formula & symmetry & system & functional & EA [eV] & measured \\
\hline
monoclinic Al1 Ba1 La1 Te4 & P21/m, monoclinic & (001) facet, Ba termination above Te, from the bulk band edges & HSE06 & 2.1 & - \\
Sc$_{3}$YO$_{6}$ & P2$_{1}$/m, No. 11 & (30-1) slab, 2 O termination above O, from the bulk band edges & HSE06 & 3.1 & - \\
Sr4Hf3SnO12 & P-1 & (100) surface, ending in 2 O over O and Sr2Hf2, from the bulk band edges & HSE06 & 1.2 & - \\
NiMg$_{3}$O$_{4}$ & Pm-3m, No. 221 & (100) slab, Mg$_{2}$O$_{2}$ termination above MgNiO$_{2}$, from the bulk band edges & HSE06 & 0.6 & - \\
Ba$_{3}$Si$_{2}$B$_{6}$O$_{16}$ & P-1, No. 2 & (011) slab, O termination above BO$_{2}$, from the bulk band edges & HSE06 & 0.4 & - \\
rhombohedral ZrCoF$_{6}$ & - & (01-12) slab, a half-occupied layer of F termination above 2 F and CoZr, from the bulk band edges & r2SCAN+U & 4.1 & - \\
SnPb$_{3}$Te$_{4}$ & Pm-3m, No. 221 & (100) slab, PbSnTe$_{2}$ termination above Pb$_{2}$Te$_{2}$, from the bulk band edges & HSE06 & 3.7 & - \\
Cr$_{2}$MnAg$_{2}$Se$_{6}$ & C2/m, No. 12 & (001) slab, a half-occupied layer of Ag termination above 3 Se, from the bulk band edges & HSE06 & 3.8 & - \\
LuYO$_{4}$ & Cm, No. 8 & (010) slab, LuYO$_{4}$ termination above LuYO$_{4}$, from the bulk band edges & r2SCAN & 0.4 & - \\
Al2Ge2O7 & C2/c & (001) surface, ending in Al over 2 O, from the bulk band edges & r2SCAN & 2.7 & - \\
CuYBaTe$_{3}$ & Cmcm, No. 63 & (011) slab, Cu termination above Te, from the bulk band edges & HSE06 & 4.2 & - \\
ScBi$_{2}$YO$_{6}$ & R3, No. 146 & (11-20) slab, O termination above O and O, from the bulk band edges & HSE06 & 2.7 & - \\
CaHfSiO5 & C2/c & (100) surface, ending in O over O and CaHfSiO, from the bulk band edges & HSE06 & 1.3 & - \\
IrSb$_{2}$ & P2$_{1}$/c, No. 14 & (100) slab, Sb termination above Ir, from the bulk band edges & r2SCAN & 4.3 & - \\
C$_{18}$H$_{28}$Cl$_{4}$N$_{4}$O$_{10}$S$_{2}$Zn & P-1, No. 2 & (100) slab, H termination above H (out of CH$_{2}$), a half-occupied layer of H, C, CH (out of CH$_{2}$) and H, from the bulk band edges & r2SCAN+rVV10 & 2.1 & - \\
CaZrGeO5 & P-1 & (100) surface, ending in Ca over O, from the bulk band edges & r2SCAN & 0.1 & - \\
defect chalcopyrite In$_{2}$ZnSe$_{4}$ & - & (100) slab, Se termination above Se and ZnIn$_{2}$, from the bulk band edges & r2SCAN+rVV10 & 5.1 & - \\
Ag2HgSnTe2Se2 & C2 & (001) surface, ending in half a plane of Hg over Te, from the bulk band edges & HSE06 & 5.0 & - \\
LuCuS2 & P3m1 & (20-21) surface, ending in S over Lu, from the bulk band edges & HSE06 & 3.4 & - \\
V$_{2}$CuAg$_{2}$BaO$_{8}$ & P-1, No. 2 & (001) slab, a half-occupied layer of Cu termination above O, O, Ag, O, V, O and Ba, from the bulk band edges & r2SCAN & 4.8 & - \\
AgLa$_{3}$SiS$_{7}$ & P6$_{3}$, No. 173 & (10-10) slab, a half-occupied layer of Ag termination above S, from the bulk band edges & r2SCAN & 2.8 & - \\
cubic PbTiO3 & Pm-3m & (210) surface, ending in half a plane of PbO over TiO2, from the bulk band edges & HSE06 & 3.1 & - \\
Sc$_{2}$TeS$_{2}$ & Immm, No. 71 & (010) slab, Sc$_{2}$TeS$_{2}$ termination above Sc$_{2}$TeS$_{2}$, from the bulk band edges & r2SCAN+rVV10 & 4.4 & - \\
C & Fd-3m & (110) surface, ending in C over C, from the bulk band edges & HSE06 & 1.6 & electron affinity = 0.6 eV (diamond, single crystal, (110) face, clean surface, UPS) \\
PdCaF$_{6}$ & R-3, No. 148 & (01-12) slab, F termination above 2 F, from the bulk band edges & HSE06 & 6.0 & - \\
zincospiroffite (Zn$_{2}$Te$_{3}$O$_{8}$) & - & (201) slab, Te termination above O, O, 2 O and Zn, from the bulk band edges & HSE06 & 2.2 & - \\
Ge$_{5}$Si$_{11}$ & Cm, No. 8 & (100) slab, GeSi$_{3}$ termination above Ge$_{2}$Si$_{2}$, GeSi$_{3}$ and GeSi$_{3}$, from the bulk band edges & r2SCAN & 4.2 & - \\
Co(VO)2(PO4)2 & P21/c & (10-1) surface, ending in V over 2 O, from the bulk band edges & r2SCAN+U & 4.2 & - \\
Bi$_{2}$Ba$_{2}$O$_{2}$Se$_{3}$ & C2/m, No. 12 & (20-1) slab, Se termination above Bi, from the bulk band edges & HSE06 & 3.3 & - \\
V$_{2}$InO$_{6}$ & C2, No. 5 & (010) slab, InO$_{2}$ termination above V, from the bulk band edges & r2SCAN+U & 4.7 & - \\
Ga$_{3}$Sr$_{3}$N$_{5}$ & P-1, No. 2 & (10-1) slab, Sr termination above Ga, from the bulk band edges & HSE06 & 0.5 & - \\
VMgLa$_{2}$O$_{6}$ & R-3, No. 148 & (11-20) slab, O termination above O and O, from the bulk band edges & HSE06 & 3.3 & - \\